With r2SCAN+rVV10, we obtain for a neutral V_{S} center (site 2 of 4) in TaHf2S4Se2 [P3m1] (36-atom cell, μ_i = μ_i(pure element)) a formation energy of 2.98 eV. With PBEsol, we obtain for MnAg7 [P-1] a net magnetic moment of 0.50 μB per atom. With r2SCAN, we obtain for a neutral Sb_{Se} center in Cu3SbSe4 [P-43m] (32-atom cell, μ_i = μ_i(pure element)) a formation energy of 1.12 eV. Calculations on a free-standing 2D crystal of TaHfSe2Te2 [Cm] (1L) with HSE03 yield a density of states within about 0.2 eV of the Fermi level of 0.392 states/eV per atom. With PBEsol, we obtain for the (100) surface of NbW2Mo4 [Fmmm] (6.3 Å film) a computed band gap of 0.00 eV. With HSE06, we obtain for a neutral V_{Br} center (next to 3 Fr and 3 Rb) in Rb2FrBr3 [P-3m1] (24-atom cell, μ_i = μ_i(pure element)) (remark: doubtful: it includes the strain energy of another functional's geometry) a formation energy of 4.17 eV. With HSE06, we obtain for Ag substituting for Cu (next to 8 Cu and 4 Rh) in RhNiCu6 [P4/mmm] (1 in 24) a density of states within about 0.4 eV of the Fermi level of 0.402 states/eV per atom. With PBEsol, we obtain for the (11-20) surface of HgAsP [R3m] (film 5.1 angstroms in thickness) a surface energy of 0.36 J/m². With revM11, we obtain for Ag3CsSe2 [C2/m] a computed widest gap near the Fermi level of 5.593 eV and a computed gap between filled and empty levels of 5.593 eV. Calculations on ordered Sn0.5Ge0.5SSe [Cm] with SevenNet-0+D3(BJ) (machine-learned potential) (remark: without LO-TO splitting) yield a highest zone-center phonon frequency of 291 cm⁻¹. With PBEsol, we obtain for NiPt5Fe4 [P4/mmm] a density of states within about 0.4 eV of the Fermi level of 0.983 states/eV per atom, a spin polarisation near the Fermi level of -23.74 % and a largest spin moment on one atom of 2.901 μB. Calculations on the (010) surface of Y3GeTe2 [C2/m] (film 19.0 angstroms in thickness) with PBEsol yield a work function of 3.52 eV.